Simulation summary

PBE run on ordered InGa₀.₅Al₀.₅O₃ (R3), -1.2% uniaxial strain along [1-100] finished: volume = 11 Å³/atom
Vashishta (force field) run on α-quartz SiO2 (P3121), -1% biaxial strain in the (0001) plane finished: lowest optical phonon at the zone centre (negative if imaginary) = 116.2 cm⁻¹
GW (G0W0 from PBE) run on mercury(II) fluoride (Fm3̄m), on the lattice of CdF2 finished: computed band gap = 2.7 eV
PBEsol run on BaB₂ZrO₆ (R3̄), +2% biaxial strain in the (0001) plane (remark: doubtful) finished: hole mass (harmonic mean over directions) = 2.248 m_e
MACE-MPA-0+D3(BJ) (machine-learned potential) run on orthorhombic zinc silicon nitride, +0.75% uniaxial strain along [100] finished: energy relative to the unstrained cell = 0.533 meV/atom, uniaxial stress, positive in tension = 2.187 GPa
r2SCAN run on Al₂NP (R3m), +1.6% uniaxial strain along [1-100] finished: lattice constant c = 17.33 Å, density = 2.711 g/cm³, mean distance to the nearest neighbour = 2.027 Å, shortest distance from Al to its first shell of neighbours = 1.896 Å, longest distance from Al to its first shell of neighbours = 2.104 Å, mean transverse strain = -0.356 %
LDA run on ordered GaSe₀.₅S₀.₅ (P6̄m2), -3.6% biaxial strain in the (0001) plane finished: electron effective mass = 0.42 m_e
rev-vdW-DF2 run on Sc₂Y₂AlN₅ (R3m) (remark: doubtful: it includes the strain energy of another functional's geometry) finished: formation energy = -1.8 eV/atom
PBEsol run on Ga₂Al₄PAs₅ (Cm) finished: lattice constant a = 14.79 Å, lattice constant b = 3.981 Å, lattice constant c = 9.498 Å, density = 4.031 g/cm³, mean distance to the nearest neighbour = 2.425 Å, β of the conventional cell = 105.8 °
optB88-vdW run on Zn₃S₂Te (P3m1) finished: volume = 23 Å³/atom
PET-MAD-S 1.6+D3(BJ) (machine-learned potential) run on Ag2PtF6 (P-3m1) finished: formation energy = -1.4 eV/atom
PBEsol run on InGaAl2N4 (P-6m2) finished: hole mass (harmonic mean over directions) = 0.592 m_e
r2SCAN run on cubic zinc telluride finished: bulk modulus = 50 GPa [measured: bulk modulus = 51 GPa (zincblende)]
PBEsol run on CoCuSi₄ (R3̄m), at 8 GPa finished: density of states within about 0.2 eV of the Fermi level = 0.261 states/eV per atom
SevenNet-l3i5 (machine-learned potential) run on Ba₂RuNbO₆ (P4/mmm), +1.5% biaxial strain in the (110) plane finished: volume = 14 Å³/atom
HSE06@PBE run on WMo3Se8 (P-6m2) finished: computed smallest direct gap = 1.812 eV